WPt2Zn (P4/mmm, #123)
functional: r2SCAN
colour CIELAB (L*): 79
colour CIELAB (a*): 3
colour CIELAB (b*): 3
colour CIELAB (C*): 4

Rb7Au5O2 (Immm, #71)
functional: r2SCAN shifted to the HSE06 gap
calculated onset above band gap: 0.71 eV
onset of direct absorption at 10 per μm: 3.62 eV
direct absorption at 589 nm: 0.87 per μm
efficiency of an ideal solar cell 0.5 μm thick by direct absorption: 15.1 %